First-principles data

Calculations on filled skutterudite BaRu4As12 with r²SCAN yield a Ba 5d projected DOS at the Fermi level (states/eV per Ba atom) of 0.071, a Ru 4d projected DOS at the Fermi level (states/eV per Ru atom) of 0.51, an As 4s projected DOS at the Fermi level (states/eV per As atom) of 0.003 and an As 4p projected DOS at the Fermi level (states/eV per As atom) of 0.16. Calculations on the Nb-Cr-Al compound NbCrAl (Amm2, No. 38) with r²SCAN yield a Nb 4d projected DOS at the Fermi level (states/eV per Nb atom) of 0.57, a Cr 3d projected DOS at the Fermi level (states/eV per Cr atom) of 0.58 and an Al 3p projected DOS at the Fermi level (states/eV per Al atom) of 0.12. Calculations on the Ti-Sn compound Ti6Sn5 (Immm, No. 71) with r²SCAN yield a Ti 3d projected DOS at the Fermi level (states/eV per Ti atom) of 1.01, a Sn 5s projected DOS at the Fermi level (states/eV per Sn atom) of 0.014 and a Sn 5p projected DOS at the Fermi level (states/eV per Sn atom) of 0.18. Calculations on the Mn-Cu compound MnCu3 (Pm-3m, No. 221) with r²SCAN yield a Mn 3d projected DOS at the Fermi level (states/eV per Mn atom) of 0.47 and a Cu 3d projected DOS at the Fermi level (states/eV per Cu atom) of 0.13.